[hybrid DFT (HSE06)] O dangling bond (backed by one Si) with F in place of the O near the interface of SiO2 on Si0.75Ge0.25(110) strained to Si, 5.8 Å into the amorphous SiO2 from interface 1 (remark: one site in one model; shallow levels aren't counted): stable charge state across the Si0.75Ge0.25 band gap = 0.00 e